Calculated properties

compound & symmetry & method & result \\
\hline
Mg7Pd2Zn & P3m1 & DFT (r2SCAN) & resistivity–mean free path product along the worst axis 14.0 ×10⁻¹⁶ Ω m² \\
Ca2TaNbN4 & P2/m & DFT (r2SCAN) & resistivity–mean free path product along the worst axis 22.2 ×10⁻¹⁶ Ω m² \\
Sr$_{2}$Rh$_{4}$PdSn$_{3}$ & P$\bar{4}$m2 & DFT (r2SCAN) & resistivity–mean free path product along the worst axis 67.0 ×10⁻¹⁶ Ω m² \\
Sr$_{2}$RhPd$_{3}$Sb$_{4}$ & P$\bar{4}$m2 & DFT (r2SCAN) & resistivity–mean free path product along the worst axis 99.0 ×10⁻¹⁶ Ω m² \\
SrTiNbIr$_{2}$ & I$\bar{4}$m2 & DFT (r2SCAN) & resistivity–mean free path product along the worst axis 22.2 ×10⁻¹⁶ Ω m² \\
Hf$_{2}$AuZn & P4/mmm & DFT (r2SCAN) & resistivity–mean free path product along the worst axis 13.1 ×10⁻¹⁶ Ω m²; current spin polarization -1 % \\
Y$_{2}$WCrSi$_{2}$C & Cm & DFT (r2SCAN) & resistivity–mean free path product along the worst axis 47.8 ×10⁻¹⁶ Ω m²; current spin polarization -24 % \\
LaCu$_{4}$In$_{8}$ & I4/mmm & DFT (r2SCAN) & resistivity–mean free path product along the worst axis 16.0 ×10⁻¹⁶ Ω m² \\
Ca2LaCu4Si4 & Immm & DFT (r2SCAN) & resistivity–mean free path product along the worst axis 18.5 ×10⁻¹⁶ Ω m² \\
Ca$_{2}$Zn$_{5}$Ge$_{3}$ & Ibam & DFT (r2SCAN) & resistivity–mean free path product along the worst axis 90.9 ×10⁻¹⁶ Ω m² \\
Sc$_{6}$Pt$_{5}$Ag & Immm & DFT (r2SCAN) & resistivity–mean free path product along the worst axis 12.4 ×10⁻¹⁶ Ω m² \\
Ca$_{3}$CuAl$_{3}$Sn$_{2}$ & P$\bar{6}$2m & DFT (r2SCAN) & resistivity–mean free path product along the worst axis 34.6 ×10⁻¹⁶ Ω m² \\